Simulation summary

Q: What does HSE give for the (110) surface of NbVRu2 [P4/mmm, no. 123] (4.1 Å thick) (remark: doubtful: it includes the strain energy of another functional's geometry)?
A: The surface energy γ is 2.92 J/m^2.

Task: estimate the HSE result for Pd_Pt in Ir3Pt [C2/m, no. 12] (site fraction 1/9) (remark: doubtful: it includes the strain energy of another functional's geometry).
Answer: substitution energy 0.02 eV

Task: estimate the GGA-PBEsol result for the (100) surface of Ta4In [C2/m, no. 12] (13.5 Å thick).
Answer: electronic DOS in a window of about ±0.2 eV centered on the Fermi energy 1.117 states/eV per atom

Task: estimate the WC result for the (110) surface of B2 KF (6.7 Å thick).
Answer: E_vac − E_VBM 5.18 eV
In experiments on KF (Fm-3m), the ionisation energy is 10.44 eV (photoelectric threshold).

Task: estimate the DD-RSH-CAM result for a neutral Al-on-Ga antisite in GaAl3P2As2 [P-4m2] (32-atom cell).
Answer: computed widest DOS gap near the Fermi level EF 2.196 eV and computed energy separation between the highest filled and lowest empty states 2.196 eV

Task: estimate the r²SCAN result for a (100) film of Rb3NiO2 (about 9 Å thick, with K for the outermost Rb).
Answer: computed VBM–CBM gap 0.00 eV

Q: What does r²SCAN give for Mg6PtGa2 [P-62m, no. 189]?
A: The computed VBM–CBM gap is 0.00 eV.

Task: estimate the r²SCAN result for MgZnSSe [Pm, no. 6].
Answer: cell volume per atom 22.7 Å³/atom

Q: What does r²SCAN give for Ta3B4 [Immm, no. 71]?
A: The electronic DOS in a window of about ±0.4 eV centered on the Fermi energy is 0.258 states/eV per atom.

Task: estimate the r²SCAN result for N_O (site 1 of 2) in NaLa2TaO6 [R3, no. 146] (site fraction 1/24) (remark: doubtful: it includes the strain energy of another functional's geometry).
Answer: substitution energy 5.46 eV

Q: What does r²SCAN give for Pt4Ni4Ga [I4/mmm] (remark: doubtful)?
A: The G_VRH is 90.95 GPa, the Hill Young's modulus EH is 240.7 GPa, the elastic stiffness c11 is 367.6 GPa, the elastic stiffness c12 is 134.0 GPa, the elastic stiffness c13 is 181.7 GPa and the elastic stiffness c33 is 312.4 GPa.

Task: estimate the r²SCAN+D3(BJ) result for a neutral Zr vacancy in HfZrPtTe6 [P3m1] (36-atom cell).
Answer: electronic DOS in a window of about ±0.4 eV centered on the Fermi energy 0.333 states/eV per atom

Task: estimate the r²SCAN result for the (110) surface of InNiGe [F-43m, no. 216] (4.2 Å thick).
Answer: avg. NN distance rNN 2.446 Å, distance between the top and bottom atomic planes of the slab 2.576 Å and separation of the closest pair of atoms 2.369 Å

Q: What does MACE-MPA-0 (machine-learned potential) give for O_C in TiTaCN [R3m, no. 160] (site fraction 1/7)?
A: The substitution energy is -2.44 eV.

Q: What does HSE give for a neutral W-on-V antisite in Nb2VWC3 [R3m] (28-atom cell, from the pure elements) (remark: doubtful: it includes the strain energy of another functional's geometry)?
A: The formation energy is 0.65 eV.

Q: What does r²SCAN give for Sc substituting for Hf (16-fold site) in HfCr3 [C2/m] (1 in 9)?
A: The electronic DOS in a window of about ±0.4 eV centered on the Fermi energy is 0.746 states/eV per atom.